* amorphous 74.9ZnO·22.6SnO2·2.6In2O3: r2SCAN+rVV10 (remark: a learned potential made the glass) harmonic heat capacity (100 K) 0.208 J/(g K), harmonic heat capacity (150 K) 0.297 J/(g K), harmonic heat capacity (200 K) 0.364 J/(g K), harmonic heat capacity (250 K) 0.412 J/(g K), harmonic heat capacity (300 K) 0.447 J/(g K), harmonic heat capacity (400 K) 0.489 J/(g K)
* W45Al25Hf15Si15 amorphous alloy: DFT (r2SCAN) (remark: a learned potential made the glass; some cells are partly ordered) harmonic heat capacity (100 K) 0.117 J/(g K), harmonic heat capacity (150 K) 0.151 J/(g K), harmonic heat capacity (200 K) 0.170 J/(g K), harmonic heat capacity (250 K) 0.181 J/(g K), harmonic heat capacity (300 K) 0.188 J/(g K), harmonic heat capacity (400 K) 0.196 J/(g K)
* a-Hf0.82Al0.18O1.535N0.25: r2SCAN+rVV10 (remark: a learned potential made the glass) harmonic heat capacity (100 K) 0.117 J/(g K), harmonic heat capacity (150 K) 0.176 J/(g K), harmonic heat capacity (200 K) 0.223 J/(g K), harmonic heat capacity (250 K) 0.260 J/(g K), harmonic heat capacity (300 K) 0.287 J/(g K), harmonic heat capacity (400 K) 0.323 J/(g K)
* a-Sb32Te55Se13: r2SCAN+rVV10 (remark: a learned potential made the glass) harmonic heat capacity (500 K) 0.207 J/(g K), harmonic heat capacity (600 K) 0.208 J/(g K)
* a-Si37.3La2.8O22.2N37.7: r2SCAN+rVV10 (remark: a learned potential made the glass) harmonic heat capacity (100 K) 0.178 J/(g K), harmonic heat capacity (150 K) 0.310 J/(g K), harmonic heat capacity (200 K) 0.429 J/(g K), harmonic heat capacity (250 K) 0.533 J/(g K), harmonic heat capacity (300 K) 0.620 J/(g K), harmonic heat capacity (400 K) 0.752 J/(g K)
* a-La0.49Hf0.26Ba0.25O1.229N0.184: r2SCAN+rVV10 (remark: a learned potential made the glass) harmonic heat capacity (100 K) 0.158 J/(g K), harmonic heat capacity (150 K) 0.215 J/(g K), harmonic heat capacity (200 K) 0.253 J/(g K), harmonic heat capacity (250 K) 0.279 J/(g K), harmonic heat capacity (300 K) 0.296 J/(g K), harmonic heat capacity (400 K) 0.317 J/(g K)
* amorphous 39.6In2O3·50.7SnO2·9.7Ga2O3: r2SCAN+rVV10 (remark: a learned potential made the glass) harmonic heat capacity (500 K) 0.438 J/(g K), harmonic heat capacity (600 K) 0.451 J/(g K)
* amorphous 38.2In2O3·24.4Ga2O3·37.4SnO2: r2SCAN+rVV10 (remark: a learned potential made the glass) harmonic heat capacity (100 K) 0.170 J/(g K), harmonic heat capacity (150 K) 0.250 J/(g K), harmonic heat capacity (200 K) 0.312 J/(g K), harmonic heat capacity (250 K) 0.358 J/(g K), harmonic heat capacity (300 K) 0.391 J/(g K), harmonic heat capacity (400 K) 0.434 J/(g K)
* amorphous 34.8Nb2O5·43.5HfO2·10.1Ta2O5·11.6TiO2: r2SCAN+rVV10 (remark: a learned potential made the glass) harmonic heat capacity (100 K) 0.156 J/(g K), harmonic heat capacity (150 K) 0.233 J/(g K), harmonic heat capacity (200 K) 0.293 J/(g K), harmonic heat capacity (250 K) 0.338 J/(g K), harmonic heat capacity (300 K) 0.372 J/(g K), harmonic heat capacity (400 K) 0.416 J/(g K)
* a-Ga30Ge25Te12Se33: r2SCAN+rVV10 (remark: a learned potential made the glass) harmonic heat capacity (500 K) 0.304 J/(g K), harmonic heat capacity (600 K) 0.306 J/(g K)
* amorphous 57.9MgO·22.4Al2O3·9.2B2O3·10.5SiO2: r2SCAN+rVV10 (remark: a learned potential made the glass) harmonic heat capacity (100 K) 0.267 J/(g K), harmonic heat capacity (150 K) 0.455 J/(g K), harmonic heat capacity (200 K) 0.613 J/(g K), harmonic heat capacity (250 K) 0.741 J/(g K), harmonic heat capacity (300 K) 0.841 J/(g K), harmonic heat capacity (400 K) 0.981 J/(g K)
* a-Zr0.9La0.1O0.995N0.636: r2SCAN+rVV10 (remark: a learned potential made the glass) harmonic heat capacity (500 K) 0.488 J/(g K), harmonic heat capacity (600 K) 0.503 J/(g K)
* amorphous 50.3ZnO·25.1SnO2·9.3In2O3·15.3WO3: r2SCAN+rVV10 (remark: a learned potential made the glass) harmonic heat capacity (500 K) 0.454 J/(g K), harmonic heat capacity (600 K) 0.468 J/(g K)
* amorphous Al72Ti19Mg9 oxide: r2SCAN+rVV10 (remark: a learned potential made the glass) harmonic heat capacity (500 K) 0.967 J/(g K), harmonic heat capacity (600 K) 1.01 J/(g K)
* a-B39N26H35 (mass density 1.960 g cm⁻³): r2SCAN+rVV10 (remark: a learned potential made the glass) harmonic heat capacity (100 K) 0.216 J/(g K), harmonic heat capacity (150 K) 0.411 J/(g K), harmonic heat capacity (200 K) 0.626 J/(g K), harmonic heat capacity (250 K) 0.849 J/(g K), harmonic heat capacity (300 K) 1.06 J/(g K), harmonic heat capacity (400 K) 1.44 J/(g K)
* amorphous 72.6SiO2·27.4B2O3: r2SCAN+rVV10 (remark: a learned potential made the glass; the cells have voids) harmonic heat capacity (100 K) 0.293 J/(g K), harmonic heat capacity (150 K) 0.442 J/(g K), harmonic heat capacity (200 K) 0.572 J/(g K), harmonic heat capacity (250 K) 0.686 J/(g K), harmonic heat capacity (300 K) 0.784 J/(g K), harmonic heat capacity (400 K) 0.941 J/(g K)